First-principles data

| compound | space group | case | functional | remark | result |
|---|---|---|---|---|---|
| HfZrO4 (HZO) | Pc | H_{i}–Al_{Zr} complex, total spin moment of 1 μB in the +1 charge state and 0 μB in the 0 charge state | DFT (r2SCAN) | the same atoms are lower as another defect; one charge would lose its carrier to a band; such energies were too low in their lab check | vertical emission energy if radiative (electron capture at charge +1) 3.19 eV |
| β-silicon nitride | - | Si_{N}–Al_{Si} complex, on N bonded to 3 Si at 1.73 Å on average, magnetization 1 μB per cell at charge +3 and 0 μB per cell at charge +2, not the lowest-energy form at charge +2 | hybrid DFT (HSE06) | one charge is never the lowest (negative U); such energies were too low in their lab check | vertical emission energy if radiative (electron capture at charge +3) 3.92 eV; vertical photoionization energy (hole release from charge +3) 1.85 eV |
| HfO2 (hafnium dioxide) | Pca21 | Sc_{Hf} center, total spin moment of 2 μB in the +1 charge state and 1 μB in the 0 charge state | hybrid DFT (HSE06) | the same atoms are lower as another defect; such energies were too low in their lab check | vertical emission energy if radiative (electron capture at charge +1) 4.31 eV; vertical photoionization energy (hole release from charge +1) 1.78 eV |
| 4H-silicon carbide | - | Ge_{Si}–Al_{Si} complex, hh configuration (hexagonal Si site + hexagonal Si site), total magnetic moment 1 μB for q = 0 and 0 μB for q = -1 | DD-r2SCAN | the pair isn't bound at some charges; such values missed their lab check | vertical emission energy if radiative (electron capture at charge 0) 3.00 eV; vertical photoionization energy (electron release from charge -1) 3.35 eV; vertical emission energy if radiative (hole capture at charge -1) 0.15 eV; vertical photoionization energy (hole release from charge 0) 0.51 eV |
| wurtzite GaN | P63mc | Be on Ga's site next to a vacancy of Ga, net spin 1 μB at charge +1 and 0 μB at charge 0, in a metastable form at charge 0 | DFT (r2SCAN) | the same atoms are lower as another defect; a lower electronic state was found; such energies were too low in their lab check | vertical emission energy if radiative (electron capture at charge +1) 0.62 eV; vertical photoionization energy (electron release from charge 0) 1.74 eV; vertical emission energy if radiative (hole capture at charge 0) 0.62 eV; vertical photoionization energy (hole release from charge +1) 1.75 eV |
| c-indium sesquioxide | - | Pd_{In} center, In sublattice position coordinated by 6 O atoms, mean separation 2.18 Å, total spin magnetization 0 μB (charge state +1), 1 μB (charge state 0) | DFT (r2SCAN) | one charge would lose its carrier to a band; the host also self-traps holes; such energies were too low in their lab check | vertical emission energy if radiative (hole capture at charge 0) 0.73 eV |
| w-aluminum nitride | - | Va_{Al}–Ga_{Al} complex, total spin moment of 2 μB in the +1 charge state and 3 μB in the 0 charge state | HISS | may be a broken-symmetry spin state; such values missed their lab check | vertical emission energy if radiative (electron capture at charge +1) 4.36 eV; vertical photoionization energy (electron release from charge 0) 5.70 eV; vertical emission energy if radiative (hole capture at charge 0) 0.91 eV; vertical photoionization energy (hole release from charge +1) 2.26 eV |